Computed values

Al(NMe2)3 adsorbed on amorphous Al2O3 with 7.2 OH per nm², coverage 0.90 per nm², reacted: AlC6H19N3 (with H from the surface, on Al and O)
functional: ωB97M-V//r²SCAN+rVV10
remark: not checked against measurements; one small patch, and a learned potential made the glass; counts from the monomer, though the vapour can be largely dimers; the surface is metastable, as it has a lower form; other products may be lower
reactive chemisorption energy, gas-phase reference (negative = exothermic): -3.45 eV

surface reaction SiHN(C(CH3)(NCH3))(CH3)(ads) → Me-amd(ads) + SiH(ads) on Ru(10-11), Me-amd: N,N'-dimethylacetamidinate
functional: optB88-vdW//rev-vdW-DF2
remark: the same calculation in rev-vdW-DF2 missed its lab check
reaction barrier measured from the adsorbed reactant: 0.36 eV

splitting of a free HNSi molecule into neutral SiN and H fragments, parent molecule: iminosilylene
functional: B2GP-PLYP-D3(BJ)//ωB97X-D3(BJ)
remark: not checked against measurements
bond dissociation energy D_0: 5.54 eV

amorphous SiO2 surface with an OH density of 4.1 nm⁻², reaction Mo(CO)6 → Mo(CO)5* + CO at a full inhibitor layer of acetic acid (bound by AcOH + OH* → C2H3O2* + H2O; 3.4 per nm²), less one molecule per cell,, 1.45 nm² cell, gas at 10 Pa
functional: transition-state theory on r²SCAN+rVV10
remark: not checked against measurements; one patch of a glass that a learned potential made; the slab has a lower form; with estimated vibrations
log10 k in s⁻¹ for the product desorption step at 250 °C: 12.4
log10 of the reaction probability at 250 °C: -11.5

InGaZnO4 (amorphous, low density, 5.53 g/cm³), In atom (neighbours O at 2.03, 2.09, 2.17, 2.18 and 2.21 Å; nearest metal In at 3.12 Å; 2.29 Å from the defect) at an O vacancy (charge +1; the missing O was bonded to 3 In; nearest metals In at 2.1 Å, In at 2.3 Å, In at 2.4 Å, Ga at 3.6 Å and Zn at 3.7 Å)
functional: HSE06 on r²SCAN geometries
remark: not checked against measurements; a learned potential made the glass; this method's Ga and In couplings were 30 to 70% too small in two measured radicals; the isotropic part lacks core polarization; this form is never the stable one in HSE06
isotropic ¹¹⁵In HFCC: 145 MHz
¹¹⁵In hyperfine coupling tensor principal component (smallest in magnitude): 141 MHz
intermediate-magnitude principal value of the ¹¹⁵In hyperfine tensor: 142 MHz
strongest principal hyperfine coupling to the indium-115 nucleus: 151 MHz

cubic gallium arsenide, arsenic–gallium divacancy, charge +1, spin 1/2, about Cs symmetry, nucleus: As with 3 Ga at 2.45 Å, with the most spin
functional: r²SCAN on HSE06 geometries
remark: sensitive to the k-mesh; the isotropic part lacks core polarization; in a test radical the isotropic part was over 25% off the all-electron value
isotropic hyperfine coupling to arsenic-75: 335 MHz
⁷⁵As anisotropic hyperfine constant b (A∥ = a + 2b): 135 MHz

alpha-silicon nitride [P31c, #159], phosphorus interstitial
functional: DD-RSH-CAM
remark: a lower state may be missing; a charge may not be stable; a further charge may be stable; the carriers may be the host's own; this method missed its lab check
lowest stable charge state q: -5 e

In-Ga-Zn oxide (amorphous, 1:4:1 metal atomic ratio), In atom (neighbours O at 2.10, 2.13, 2.14, 2.15 and 2.18 Å; nearest metal Ga at 2.98 Å; 7.6 Å from the defect) at an O vacancy holding one H (charge 0; as H on metal; the missing O was bonded to 1 In, 1 Ga and 2 Zn; nearest metals Zn at 1.7 Å, Zn at 1.9 Å, Ga at 2.2 Å, In at 2.4 Å and Ga at 3.5 Å)
functional: HSE06 on r²SCAN geometries
remark: not checked against measurements; a learned potential made the glass; this method's Ga and In couplings were 30 to 70% too small in two measured radicals; the isotropic part lacks core polarization; this form is never the stable one in HSE06
isotropic ¹¹⁵In HFCC: 70.9 MHz
¹¹⁵In hyperfine coupling tensor principal component (smallest in magnitude): 68.2 MHz
intermediate-magnitude principal value of the ¹¹⁵In hyperfine tensor: 68.7 MHz
strongest principal hyperfine coupling to the indium-115 nucleus: 75.9 MHz

O vacancy near the interface of amorphous Al2O3 on the (001) surface of bixbyite In2O3, 0.0 Å into the bixbyite In2O3 from interface 1, at a site bonded to 1 Al + 2 In
functional: DFT-HSE06
remark: one site in one model; a metastable level; not converged with the cell's size; this method missed its lab check
(+1/0) charge-transition level measured from the valence-band top of bixbyite In2O3: 1.95 eV
transition level below conduction band of bixbyite In2O3 (+1/0): 0.65 eV
E(+1/0) − E_V, with E_V of amorphous Al2O3: 2.12 eV
thermodynamic transition level (+1/0), energy below the conduction band minimum of amorphous Al2O3: 3.32 eV

the gas-phase dissociative electron attachment e⁻ + In(SH)3 → In(SH)2 + SH⁻
functional: CCSD(T)//ωB97X-D3(BJ)
remark: not checked against measurements
minimum energy thermochemically required for the reaction at 0 K: 0.82 eV

silicon (Si) [Fd-3m, #227], platinum impurity on a silicon site at a pure-edge Lomer dislocation, Burgers vector 1/2⟨110⟩, line along ⟨110⟩, glide plane (001), core structure: 5/7 ring, one defect per 15.4 Å of line
functional: HSE06 on r²SCAN geometries
remark: not checked against measurements; the crystal between the cell's cores is strongly sheared
stable q (core site, E_F − E_V = E_g/2): 0.00 e
most stable charge state in the bulk with the Fermi level at mid-gap: 0.00 e
Fermi level above the bulk VBM at which the defect in the bulk changes between charge states +2 and +1: 0.07 eV
Fermi level above the bulk VBM at which the defect in the bulk changes between charge states +1 and 0: 0.35 eV
Fermi level above the bulk VBM at which the defect in the bulk changes between charge states 0 and -1: 0.88 eV

Ni_Al at the (101)[010] symmetric tilt grain boundary in θ-CuAl2, one solute atom per 0.92 nm²
functional: DFT-PBEsol
remark: not checked against measurements; a lower structure of the clean boundary exists
min E_seg vs. substitutional solute in bulk CuAl2 (E_seg < 0: segregation favored): -0.87 eV

MeCpH adsorbed on bare Cu(111), coverage 1.14 per nm², intact
functional: r²SCAN+rVV10
total Bader charge summed over the adsorbate atoms, net of nuclear charge: -0.04 e
ΔΦ: -1.32 eV

the gas-phase dissociative ionization e⁻ + ZrHF3 → ZrF3 + H⁺ + 2 e⁻
functional: B2GP-PLYP-D3(BJ)//ωB97X-D3(BJ)
remark: not checked against measurements
minimum energy thermochemically required for the reaction at 0 K: 16.64 eV

gaseous ZnBrI⁻, doublet, anion of: bromoiodozinc
functional: ωB97X-D3(BJ)
harmonic frequency ω_1 (of 3 modes, lowest first): 56 1/cm
harmonic frequency ω_2 (of 3 modes, lowest first): 175 1/cm
harmonic frequency ω_3 (of 3 modes, lowest first): 227 1/cm

first intermediate in the aqueous cleavage of the Si-O bond of Si(OH)2-O in the ring Si(OH)2O(Si(OH)2O) (a cluster model of strained SiO2) by HF with H3O⁺, 3 further explicit waters, etchant at 1 mol/L, its parts already together, associative path; at this point: adduct
functional: B3LYP-D4/C-PCM
distance between the central Si and the leaving O: 1.792 angstrom
length of the new Si-F bond: 1.667 angstrom
angle θ between the newly formed bond and the bond to the leaving group (LG): 88 degrees